Computed values

compound  symmetry  functional  computed E_gap [eV]
orthorhombic Li2InCl3 (lithium indium chloride)  Immm  DFT-HSE06  3.69